Calculated properties

formula & symmetry & case & method & remark & net magnetization [μB/atom] \\
\hline
Co6SiSb & P4/mmm & - & HSE & doubtful & 0.0 \\
Fe-Pt-Ni compound Fe$_{2}$Pt$_{3}$Ni$_{2}$ & Cm, no. 8 & -3% biaxial strain in the (010) plane, other dimensions held & GGA-PBEsol & - & 1.1 \\
Ta-Mo-Co compound TaMoCo & P3m1, no. 156 & - & r²SCAN & - & 0.5 \\
GaGdO$_{3}$ (gallium gadolinium oxide) & Cmcm, no. 63 & - & GGA-PBEsol & - & 1.4 \\
W-Rh-Co-Cu compound WRhCoCu & F-43m, no. 216 & - & HSE & - & 0.3 \\
paramontroseite VO$_{2}$ & - & -0.8% biaxial strain in the (010) plane & SOGGA11 & - & 0.3 \\
Ni-Pb compound Ni$_{7}$Pb & P-6m2, no. 187 & - & GGA-PBEsol & - & 0.3 \\
Co-Fe-Al-In compound Co$_{6}$Fe$_{3}$Al$_{2}$In & Immm, no. 71 & -2.25% uniaxial strain along [100] & GAM & - & 1.3 \\